Formula; Space group; System; Method; Remark; Result; expt.
IrNiGeSi; Pm; -; rev-vdW-DF2; -; N(E) within ~0.2 eV of E_F 0.355 states/eV per atom; -
ScTiBiAlO6; R3; +1.6% biaxial strain in the (0001) plane; DFT (PBEsol); -; atomic volume 11.5 Å³/atom; -
SrMnNO2; P4/mmm; -; PET-OMat-S (machine-learned potential); -; "G_VRH 63.54 GPa; polycrystalline Young's modulus (Hill) 157.5 GPa; single-crystal elastic constant C11 170.0 GPa; single-crystal elastic constant C12 56.32 GPa; single-crystal elastic constant C13 63.52 GPa; single-crystal elastic constant C33 205.7 GPa"; -
Y2AlN3; P-3m1; -; DFT (PBE); -; "G_VRH 82.64 GPa; polycrystalline Young's modulus (Hill) 214.1 GPa; single-crystal elastic constant C11 299.2 GPa; single-crystal elastic constant C12 132.2 GPa; single-crystal elastic constant C13 85.44 GPa"; -
cubic calcium titanate; -; -; DFT-LDA; -; "ν_VRH 0.261; speed of sound (longitudinal, polycrystalline) 9.412 km/s; polycrystalline transverse sound velocity 5.351 km/s; Debye temperature from elastic constants 794.8 K"; "CaTiO3 (Pnma): Debye temperature 750 K; CaTiO3 (orthorhombic, Pnma): longitudinal speed of sound 8.84 km/s (polycrystal); CaTiO3 (perovskite, Pnma): Poisson's ratio 0.25, transverse speed of sound 5.07 km/s (isotropic aggregate)"
Cs3YBr6; Fm-3m; at 3 GPa; r2SCAN meta-GGA; doubtful; effective mass of electrons 0.86 m_e; -
K2NaAlF6 (dipotassium sodium hexafluoroaluminate); Fm-3m; +1.5% equibiaxial strain in (111); DFT (PBEsol); -; calculated band gap E_g 6.58 eV; -
TiSiC2; P3m1; +3% biaxial strain in the (0001) plane; r2SCAN meta-GGA; -; hole eff. mass (directional harmonic avg.) 5.115 m_e; -
W4S5Se3; Pm; Pm ordering, 25% unlike pairs; PBE+D3(BJ); -; "unit-cell edge length a 5.538 Å; unit-cell edge length b 3.198 Å; cell parameter along the c axis 12.38 Å; D_calc 8.581 g/cm^3; mean nearest-neighbour distance 2.439 Å; lattice parameter β (conventional cell) 90.01 °"; -
GaB3N2P2; P3m1; -; DFT-LDA; -; calculated band gap E_g 0.62 eV; -
PbCdCl4; P2/m; -; rev-vdW-DF2; -; softest optical mode frequency at q = 0 (negative if unstable) 34.55 cm-1; -
CaCNP; R3m; -; MACE-MPA-0 (machine-learned potential); -; softest optical mode frequency at q = 0 (negative if unstable) 133.3 cm-1; -